DFT results

Crystal & Space group & Functional & Average volume per atom [Å³ per atom] \\
\hline
MgRh2Zn & Fm-3m & r2SCAN meta-GGA & 13.9 \\
WTaRbO$_{6}$ & No. 74 & r2SCAN+rVV10 & 15.3 \\